Q: What does MACE-MPA-0 (machine-learned potential) give for N4O2ScTa2Y (space group Cm) (remark: doubtful)?
A: The mixing energy relative to YTaN2O and ScTaN2O in the Ima2 structure is 5.817 meV atom⁻¹.